formula & symmetry & system & theory & remark & activation energy of diffusion at a fixed vacancy concentration [eV] \\
\hline
Ni$_2$Al$_3$ & P-3m1, No. 164 & vacancy-assisted Ag migration, occupying the Al lattice site, associated with a missing Al atom & RPBE on r²SCAN geometries & the same calculation in r2SCAN missed its lab check; an upper bound & 0.68 \\
purple plague & Fm-3m, No. 225 & vacancy-assisted vanadium migration, occupying the Al lattice site, associated with a missing Al atom & r²SCAN & this method missed its lab check & 0.83 \\
molybdenum phosphide & P-6m2, No. 187 & vacancy-assisted Na migration, occupying the Mo lattice site, associated with a missing Mo atom & RPBE on r²SCAN geometries & the same calculation in r2SCAN missed its lab check; a structure wasn't relaxed in its final electronic state & 3.50 \\
hafnium diboride & P6/mmm, No. 191 & vacancy-assisted Ni migration, occupying the Hf lattice site, associated with a missing Hf atom & PBEsol on r²SCAN geometries & the same calculation in r2SCAN missed its lab check; may not be converged with the cell's size; a lower path may be missing & 4.72 \\
ScAl & Pm-3m, No. 221 & vacancy-assisted Y migration, begun from Y on an Al site and an Al vacancy, lowest pair configuration with Y relocated to an Sc site & optB86b-vdW on r²SCAN geometries & the same calculation in r2SCAN missed its lab check; the whole cell distorts, so it may depend on the cell's size; an upper bound & 2.32 \\
niobium carbide & Fm-3m, No. 225 & vacancy-assisted Rh migration, occupying the C lattice site, associated with a missing C atom & r²SCAN & this method missed its lab check & 2.79 \\
vanadium nitride & P-6m2, No. 187 & vacancy-assisted In migration, begun from In on an N site and an N vacancy, lowest pair configuration with In relocated to an V site & RPBE on r²SCAN geometries & the same calculation in r2SCAN missed its lab check; a structure wasn't relaxed in its final electronic state; an upper bound & 2.25 \\